{"compound": "ZrN", "space_group": "P-6m2", "method": "DFT (PBE)", "remark": "doubtful", "Fermi-surface average of vF [10⁵ m/s]": 3.079}
{"compound": "InSbPAs", "space_group": "Pmm2", "system": "+1.5% isotropic strain within the (010) plane", "method": "DFT (PBE)", "remark": "doubtful", "Fermi-surface average of vF [10⁵ m/s]": 6.207}
{"compound": "L11 NiCu", "space_group": "R-3m", "method": "LAK", "Fermi-surface average of vF [10⁵ m/s]": 4.789, "largest on-site spin moment [μB]": 0.619}
{"compound": "hcp Co", "space_group": "P63/mmc", "system": "+3.6% biaxial strain in the (0001) plane, other dimensions held", "method": "DFT (PBEsol)", "remark": "doubtful", "Fermi-surface average of vF [10⁵ m/s]": 3.284}
{"compound": "Au3As", "space_group": "Pm-3m", "method": "DFT (LDA)", "remark": "doubtful", "Fermi-surface average of vF [10⁵ m/s]": 8.626}
{"compound": "CdY", "space_group": "Pm-3m", "system": "lattice parameters set to YZn values", "method": "DFT (PBEsol)", "Fermi-surface average of vF [10⁵ m/s]": 2.550}
{"compound": "CuAl3", "space_group": "R-3m", "method": "DFT (PBE)", "Fermi-surface average of vF [10⁵ m/s]": 10.20, "direction-averaged ωp [eV]": 9.645, "ωp (basal plane) [eV]": 9.611, "Drude plasma energy ħω_p along the c axis [eV]": 9.712, "mean ρ0 × λ over crystal directions [10⁻¹⁶ Ω m²]": 6.669, "ρλ perpendicular to the c-axis [10⁻¹⁶ Ω m²]": 6.613}
{"compound": "PdPt₂Ti", "space_group": "P4mm", "system": "lattice parameters set to TiCo₂Pd values", "method": "DFT (PBE)", "Fermi-surface average of vF [10⁵ m/s]": 3.992, "spin polarization near the Fermi level [%]": 5.78}